crystal	space group	case	functional	remark	result
amorphous In-Ga-Zn-O (In:Ga:Zn = 1:3:6)	-	O atom (neighbours Zn at 1.91 Å (which has 3 O), Zn at 1.96 Å (5 O), In at 2.08 Å (4 O); 2.77 Å from the defect) at an O vacancy (charge 0; the missing O was bonded to 1 In, 1 Ga and 2 Zn; nearest metals Ga at 1.7 Å, Zn at 1.7 Å, Zn at 1.9 Å, In at 2.8 Å and Ga at 3.5 Å), 1 eV broadening, energies calibrated against the measured ZnO peak	r2SCAN with half a core hole	not checked against measurements; a learned potential made the glass	peak cross-section of the O K-edge absorption (1st of 3 peaks) 1.07 Mb; peak cross-section of the O K-edge absorption (2nd of 3 peaks) 0.53 Mb; peak cross-section of the O K-edge absorption (3rd of 3 peaks) 0.50 Mb
2-atom gold cluster on the (100) surface of copper	-	before reaction with the surface	r2SCAN+rVV10	this method missed its lab check	energy of the heaped or upright form less the flat-lying form 1.90 eV
an antiparallel bilayer of ZrSe2 on GaSe in AbbA BaC stacking	-	sites lettered from the bottom, anions in capitals, strained to a common lattice	HSE06-D3(BJ) on r2SCAN+rVV10 geometries	not checked against measurements	electrostatic potential step (vacuum above minus below) -7.6 mV
ZrAl	Cmcm	oxygen displaced off-center from the aluminum lattice site	LAK + defect scattering theory	not checked against measurements; may depend on the cell's size	residual resistivity in the dilute limit (averaged over directions) 49.1 μΩ cm per at.%
gaseous SnH2F2	-	name: difluorodihydridotin	B2GP-PLYP-D3(BJ)//ωB97X-D3(BJ)	not checked against measurements	vertical ionization energy 12.54 eV; adiabatic ionization energy 11.66 eV; adiabatic electron affinity 0.85 eV; anion vertical detachment energy 2.76 eV
amorphous oxide of In and Zn in the atomic ratio 1:2	-	In atom (bonded to 3 O and 2 H; to 5 O without the defect; 1.86 Å from the defect) at an O vacancy holding two H (charge 0; as two H on metals; the missing O was bonded to 4 In; nearest metals In at 2.3 Å, In at 2.6 Å, In at 2.6 Å, In at 2.8 Å and Zn at 3.0 Å)	r2SCAN	such values missed their lab check, which had only other elements; a learned potential made the glass	quadrupole coupling C_Q of ¹¹⁵In -189 MHz; field-gradient asymmetry η 0.73
barium-doped HfO<sub>2</sub> in the polar Pca2_1 phase, Ba on 3.12% of cation sites with compensating V_O on 1.56% of O sites	-	+2% biaxial strain relative to the polar phase's (001) plane, lowest-energy orientation for this phase, one Hf<sub>31</sub>BaO<sub>63</sub> SQS cell	r2SCAN+rVV10	not checked against measurements	shortest edge of the pseudocubic cell 4.969 Å; middle edge of the pseudocubic cell 5.119 Å; longest edge of the pseudocubic cell 5.358 Å
Si dangling-bond trap with three C back-bonds near the nitridated SiO<sub>2</sub>/4H-SiC interface on the polar faces	-	0.7 Å into the 4H-SiC from interface 1, the Si face, (0001), of 4H-SiC against nitrided SiO2, total charge 0, reaction: Si-H + H2O → Si-OH + H2	HSE06 + transition-state theory with a kT/h prefactor	one path at one site in one model; not checked against measurements	log10 of the zero-point-corrected forward rate per second (at 125 °C) -3.3; log10 of the zero-point-corrected forward rate per second (at 400 °C) 3.6; log10 of the zero-point-corrected reverse rate per second (at 125 °C) -21.7; log10 of the zero-point-corrected reverse rate per second (at 400 °C) -7.3